amorphous Si₃N₄ with surface densities of 4.3 NH₂ and 4.3 NH per nm², reaction N-H* + MoO2Cl2 → N-MoO2Cl* + HCl at a full inhibitor layer of CF3C2H4SH (bound by CF3C2H4SH + NH2* → C3H4SF3* + NH3; 3.4 per nm²), less one molecule per cell,, surface cell area 1.16 nm²
functional: optB88-vdW//r2SCAN+rVV10
remark: not checked against measurements; a lower path may exist; its edge-sharing tetrahedra may be unusually reactive; one patch of a glass that a learned potential made; the reference layer relaxed to a lower form; the slab has a lower form
transition-state energy (relative to the separated reactants): 0.17 eV
activation barrier (from the adsorbed state): 1.06 eV

clean Ru(0001) surface, reaction HfCp(NMe2)3 → C11H22HfN3* + H* (by C-H scission; HfCp(NMe2)3 = (cyclopentadienyl)tris(dimethylamido)hafnium) at a full inhibitor layer of methanethiol (bound by MeSH → CH3S* + ½ H2; 6.3 per nm²), less one molecule per cell,, surface cell area 1.57 nm²
functional: optB88-vdW//r2SCAN+rVV10
remark: not checked against measurements; the inhibitors move aside, over an unknown barrier
transition-state energy (relative to the separated reactants): -0.02 eV
activation barrier (from the adsorbed state): 0.86 eV
shift of the transition-state energy by the inhibitor (inhibited less uninhibited surface, each at its best site): 2.16 eV
reaction energy (from the separated reactants to the adsorbed products): -0.38 eV